First-principles data

Crystal  Symmetry  System  Functional  Remark  Substitution energy [eV]
Sn2Ge2Se3Te  Pm  bismuth atom occupying a selenium lattice site (BiSe) (site 4 of 6), 1 of 12 replaced  DFT (LDA)  doubtful: it includes the strain energy of another functional's geometry  1.59
MnRh2In  Fm-3m  zinc atom occupying an indium lattice site (ZnIn), 1 of 8 replaced  r2SCAN+rVV10  not the ground state  0.66
Ti3S  Cmcm  chlorine atom occupying a sulfur lattice site (ClS), 1 of 6 replaced  DFT (r2SCAN)  -  2.40
Cs2Mo3As3  P-6m2  Ge substituting for As (site 2 of 2), 1 in 12  DFT (r2SCAN)  -  1.23
Zn2SiO4  R-3  gallium atom occupying a zinc lattice site (GaZn) (site 2 of 2), 1 of 12 replaced  DFT (r2SCAN)  doubtful  1.23
Sc2RhGa3  P63/mmc  cadmium atom occupying a gallium lattice site (CdGa), 1 of 18 replaced  hybrid DFT (HSE06)  -  1.21
Ca5Pb3  P63/mcm  indium atom occupying a lead lattice site (InPb), 1 of 12 replaced  BEEF-vdW  doubtful: it includes the strain energy of another functional's geometry  0.33
ordered BeSe0.25Te0.75  P-4m2  sulfur atom occupying a tellurium lattice site (STe) (site 1 of 2), 1 of 24 replaced  DFT (LDA)  doubtful: it includes the strain energy of another functional's geometry  -1.31
Ca2MgPt4Al3  P-4m2  silver atom occupying a magnesium lattice site (AgMg), 1 of 4 replaced  vdW-DF2  doubtful: it includes the strain energy of another functional's geometry  1.31
TaNbCu3Al3  P4mm  Au substituting for Cu (next to 2 Al, 6 Cu, 2 Nb and 2 Ta), 1 in 12  DFT (LDA)  doubtful: it includes the strain energy of another functional's geometry  -0.19
ZrNbV2Ge2  P4mm  chromium atom occupying a niobium lattice site (Cr_Nb), 1 of 4 replaced  DFT-PBEsol  -  1.78
VCuAl  P4/nmm  W substituting for V, 1 in 8  MACE-MPA-0 (machine-learned potential)  -  0.50
CN  Pnnm  gallium atom occupying a nitrogen lattice site (GaN), 1 of 24 replaced  DFT-PBEsol  -  5.99
MgMoF5  C2/c  Ca substituting for Mg, 1 in 4  DFT (r2SCAN)  not the ground state  -1.33
ordered WS1.75Te0.25  Pm  phosphorus atom occupying a sulfur lattice site (PS) (site 7 of 7), 1 of 28 replaced  r2SCAN+SOC  doubtful: it includes the strain energy of another functional's geometry  1.83
Ba2MgAl3Ge4  C222  Ga substituting for Al (5-fold site), 1 in 9  DFT-PBEsol  -  -0.03
Bi2Sb2STe5  P-1  Hf substituting for Sb, 1 in 6  HSE06+D3(BJ)  doubtful  -2.29
Zr2Ta2MoC5  Cm  phosphorus atom occupying a carbon lattice site (PC) (next to 6 Ta), 1 of 15 replaced  MACE-MPA-0 (machine-learned potential)  -  0.59
Ni8In2P  P4/mmm  sulfur atom occupying a phosphorus lattice site (SP), 1 of 4 replaced  SG4  doubtful: it includes the strain energy of another functional's geometry  0.79
CaIrO4  P21/c  platinum atom occupying an iridium lattice site (PtIr), 1 of 4 replaced  hybrid DFT (HSE06)  doubtful: it includes the strain energy of another functional's geometry  1.55
Pb2SnS2Se  P1  P substituting for Se (next to 3 Pb and 3 Sn), 1 in 6  DFT (r2SCAN)  -  1.34
Cu3PSe4  Pmn21  gallium atom occupying a copper lattice site (GaCu) (site 1 of 2), 1 of 12 replaced  SevenNet-0 (machine-learned potential)  -  -0.42
AgCuGa  P-6m2  germanium atom occupying a gallium lattice site (GeGa), 1 of 12 replaced  DFT (r2SCAN)  -  0.55
SnSi5C6  P-4m2  bismuth atom occupying a tin lattice site (BiSn), 1 of 4 replaced  DFT-PBEsol  -  2.99
Hf3Si3N8  C2  gallium atom occupying a silicon lattice site (GaSi) (site 2 of 2), 1 of 6 replaced  DFT (r2SCAN)  -  1.96
VMo2CrN4  P3m1  Ta substituting for V, 1 in 4  DFT-PBEsol  -  0.25
Ta2RuSi2  C2/m  Ag substituting for Ru, 1 in 6  DFT (r2SCAN)  -  3.35
ZrSSe  Pm  niobium atom occupying a zirconium lattice site (NbZr) (next to 4 S and 2 Se), 1 of 8 replaced  MACE-MPA-0+D3(BJ) (machine-learned potential)  -  1.92
BaHf2O5  C2/m  Ca substituting for Ba (12-fold site), 1 in 6  DFT (r2SCAN)  -  0.55
RbNa2TaSe4  I-42m  Br substituting for Se, 1 in 16  DFT-PBEsol  -  0.28
D022 VAl3  -  tantalum atom occupying an aluminum lattice site (Ta_Al) (site 2 of 2), 1 of 27 replaced  optB86b-vdW  doubtful: it includes the strain energy of another functional's geometry  1.59
In5AlP4Sb2  P1  arsenic atom occupying a phosphorus lattice site (AsP) (site 2 of 4), 1 of 8 replaced  SG4  -  0.03